According to r²SCAN, an O atom (bonded to 2 In and 1 Zn; 2.50 Å from the defect) at interstitial H (charge +1; as a hydroxyl; nearest metals Zn at 2.5 Å, Ga at 2.5 Å, In at 2.6 Å, In at 3.4 Å and In at 3.4 Å) in a-InGaZnO₄ (remark: not checked against measurements; a learned potential made the glass; without the cell's charged background, about 0.2 eV higher per unit of positive charge; with the core hole its sign may differ) has an initial-state O 1s binding-energy shift (relative to its element's mean in the defect-free film) of -0.43 eV and an initial-state O 1s binding-energy shift (relative to the same atom without the defect) of 0.19 eV.